Simulation summary

compound & space group & theory & result \\
\hline
Bi2Cd2S3I4 & P-3m1 & r²SCAN+D4 & smallest principal effective mass of holes 1.39 m₀; splitting between the top two valence bands at the VBM 0.00 eV; average in-plane m$_e$* 0.17 m₀ \\
CaNd$_3$ON$_3$ & P4/mmm & r²SCAN & ΔE$_f$ -2.0 eV atom⁻¹ \\
NaSH & P21/m & r²SCAN+rVV10 & mean atomic volume 16 Å3/atom \\
Sc$_2$TcPt & Fm$\bar{3}$m & GGA-PBEsol & ΔE$_f$ -0.7 eV atom⁻¹ \\
K$_2$AuH$_3$ & C2/c & r²SCAN & mean atomic volume 20 Å3/atom \\
LaYBr2 & P-3m1 & r²SCAN+rVV10 & mean atomic volume 26 Å3/atom \\
PbThSe & P4/nmm & GGA-PBEsol & electrical resistivity at 300 K 11 μΩ·cm \\
MgCN$_2$ & R$\bar{3}$m & LDA & TD-DFT optical penetration depth δ$_p$ at λ = 30.4 nm 38.9 nm; TD-DFT optical penetration depth δ$_p$ at λ = 58.4 nm 10.8 nm; 30.4 nm reflectivity calculated with time-dependent DFT 0.42 %; 58.4 nm reflectivity calculated with time-dependent DFT 12.3 % \\